Calculated properties

the Σ3 (552)//(112) asymmetric tilt boundary about [1-10] in body-centered cubic niobium was studied in r²SCAN (remark: this method missed its lab check), where its specific grain boundary energy equals 1.241 J m⁻² and its areal excess volume equals 0.13 Å.
the bcc W Σ25(710)[001] symmetrical tilt grain boundary was studied in GGA-PBEsol (remark: the same calculation in r2SCAN missed its lab check), where its interfacial energy of the grain boundary equals 2.144 J m⁻².
Within RPBE, Σ3 [1-10]((11 11 -1)/(115)) asymmetric tilt GB of fcc Rh (remark: the same calculation in r2SCAN missed its lab check) is found to have an interfacial energy of the grain boundary of 0.845 J m⁻².
the (114)[1-10] symmetric tilt grain boundary in θ-CuAl2 was studied in r²SCAN (remark: not checked against measurements; may include another fault beside the boundary), where its specific grain boundary energy equals 0.217 J m⁻² and its areal excess volume equals 0.00 Å.
Within GGA-PBEsol, the (32-51) twin boundary in hcp Ru (remark: the same calculation in r2SCAN missed its lab check) is found to have an interfacial energy of the grain boundary of 2.137 J m⁻².
the (10-14) twin boundary in corundum Al2O3 was studied in HSE (remark: not checked against measurements), where its interfacial energy of the grain boundary equals 1.942 J m⁻².
Within r²SCAN, the Σ = 3 (22-1)/(001) asymmetrical tilt boundary about [1-10] in silicon with the diamond cubic structure (remark: not checked against measurements) is found to have an interfacial energy of the grain boundary of 0.642 J m⁻² and a volume expansion per unit grain boundary area of 0.10 Å.
the Σ89 (994)[1-10] symmetric tilt grain boundary in bcc Mo was studied in RPBE (remark: the same calculation in r2SCAN missed its lab check), where its interfacial energy of the grain boundary equals 2.038 J m⁻².
Within r²SCAN, the Σ5 (210)[001] symmetric tilt grain boundary in CsCl-type RhAl (remark: not checked against measurements) is found to have a specific grain boundary energy of 1.694 J m⁻² and an areal excess volume of 0.42 Å.
the (11-24) twin boundary in WC-type TaN was studied in r²SCAN (remark: not checked against measurements), where its specific grain boundary energy equals 2.735 J m⁻² and its areal excess volume equals 0.30 Å.
Within GGA-PBEsol, Σ3 [1-10]((441)/(225)) asymmetric tilt GB of fcc Ag (remark: the same calculation in r2SCAN missed its lab check; sensitive to the k-points) is found to have an interfacial energy of the grain boundary of 0.252 J m⁻².
Within GGA-PBEsol, the Σ9 [1-10] ATGB with (552) and (-1-12) boundary planes in Al (fcc) (remark: the same calculation in r2SCAN missed its lab check) is found to have an interfacial energy of the grain boundary of 0.516 J m⁻².
the (213) twin boundary in C11b WSi2 was studied in r²SCAN (remark: not checked against measurements), where its specific grain boundary energy equals 1.107 J m⁻² and its areal excess volume equals 0.09 Å.
Within r²SCAN, the Σ51 (117)[1-10] symmetric tilt grain boundary in CsCl-type IrAl (remark: not checked against measurements) is found to have a specific grain boundary energy of 1.319 J m⁻² and an areal excess volume of 0.41 Å.
the (441)/(225)[1-10] Σ3 asymmetric tilt GB in CsCl-structured RuAl was studied in GGA-PBEsol (remark: not checked against measurements), where its interfacial energy of the grain boundary equals 1.570 J m⁻².
the asymmetric tilt boundary between (-1 7 -6) and (-2 3 -1) planes of two fcc Cu grains rotated by 33.3° about [111] was studied in RPBE (remark: not checked against measurements), where its specific grain boundary energy equals 0.82 J m⁻².
the Σ7 (111) twist grain boundary in fluorite CoSi2 was studied in r²SCAN (remark: not checked against measurements), where its specific grain boundary energy equals 1.186 J m⁻² and its areal excess volume equals -0.06 Å.
the Σ17 (223)[1-10] symmetric tilt grain boundary in fluorite NiSi2 was studied in RPBE (remark: not checked against measurements; a lower structure may exist; may depend on the cell's size), where its interfacial energy of the grain boundary equals 0.741 J m⁻².
the (214) twin boundary in MoSi2 with the C11b structure was studied in GGA-PBEsol (remark: not checked against measurements), where its interfacial energy of the grain boundary equals 2.091 J m⁻².
the fcc Au Σ21(541)[-111] symmetric tilt GB was studied in GGA-PBEsol (remark: the same calculation in r2SCAN missed its lab check; may depend on the cell's size), where its interfacial energy of the grain boundary equals 0.492 J m⁻².
the asymmetric 40.5° grain boundary (5 -14 3)/(-5 -13 6) (Σ23) in fcc Ir was studied in r²SCAN (remark: not checked against measurements), where its specific grain boundary energy equals 1.99 J m⁻².
NiAl (CsCl structure) Σ3 (110)/(114)[1-10] ATGB was studied in r²SCAN (remark: not checked against measurements), where its specific grain boundary energy equals 0.827 J m⁻² and its areal excess volume equals 0.30 Å.
Within r²SCAN, the bcc Fe Σ25(534)[11-2] symmetrical tilt grain boundary (remark: this method missed its lab check; r2SCAN probably overstates its magnetism) is found to have an interfacial energy of the grain boundary of 1.151 J m⁻² and a volume expansion per unit grain boundary area of 0.20 Å.
a (50-51) twin in MoP (WC prototype) was studied in GGA-PBEsol (remark: not checked against measurements; a lower structure may exist; may depend on the cell's size), where its interfacial energy of the grain boundary equals 1.438 J m⁻².
Within RPBE, the asymmetric 43.2° grain boundary (5 -8 4)/(-10 -2 1) (Σ35) in L12 Al3Sc (remark: not checked against measurements) is found to have a specific grain boundary energy of 0.94 J m⁻².
the rutile TiO2 (221)[1-10] symmetric tilt grain boundary was studied in r²SCAN (remark: not checked against measurements; may depend on the cell's size), where its interfacial energy of the grain boundary equals 1.045 J m⁻² and its volume expansion per unit grain boundary area equals 1.00 Å.
the Σ83 (735)[11-2] symmetric tilt grain boundary in rock-salt TaC was studied in GGA-PBEsol (remark: not checked against measurements), where its interfacial energy of the grain boundary equals 2.539 J m⁻².
the Σ99 (771)[1-10] symmetric tilt grain boundary in rock-salt TiN was studied in RPBE (remark: not checked against measurements; a lower structure may exist), where its interfacial energy of the grain boundary equals 1.583 J m⁻².
Within r²SCAN, the (-311) twin interface in monoclinic HfO2 (remark: not checked against measurements) is found to have an interfacial energy of the grain boundary of 1.173 J m⁻² and a volume expansion per unit grain boundary area of -0.08 Å.
the Σ3 (441)/(225)[1-10] asymmetric tilt grain boundary in bcc Ta was studied in r²SCAN (remark: this method missed its lab check; a lower structure may exist; may depend on the cell's size), where its interfacial energy of the grain boundary equals 1.210 J m⁻² and its volume expansion per unit grain boundary area equals 0.23 Å.
the (21-34) twin boundary in hcp Os was studied in RPBE (remark: the same calculation in r2SCAN missed its lab check), where its interfacial energy of the grain boundary equals 2.351 J m⁻².
a (111) twin in NiSi (MnP prototype) was studied in GGA-PBEsol (remark: not checked against measurements), where its interfacial energy of the grain boundary equals 0.825 J m⁻².